Simulation summary

compound; space group; theory; remark; calculated electronic band gap [eV]
Y2OSe2; Ibam; r²SCAN; -; 0.86
barium scandium tantalum oxide (Ba3Sc2TaO9); No. 164; HSE06; -; 0.00
sodium barium neptunium selenide (Na3Ba2NpSe6); No. 12; HSE06; -; 1.00
CrNi5Rh6 intermetallic; No. 65; HSE06; -; 0.00
potassium sodium titanium oxide (KNaTiO3); No. 15; HSE06; -; 5.44
PbSnCl4; P21/c; HSE06; -; 3.38
rubidium thallium bismuth oxide (Rb2TlBiO4); No. 82; HSE06; -; 1.87
ScMgAgAu intermetallic; No. 216; r²SCAN; -; 0.00
rubidium thallium mercury selenide (RbTlHg2Se4); No. 23; HSE06; -; 1.98
rubidium samarium holmium selenide (Rb2SmHoSe4); No. 10; HSE06; 4f levels left out; 2.66
HfP2O6Cl2; No. 164; HSE06; -; 6.24
chalcopyrite BeSiAs2; -; HSE06; -; 1.66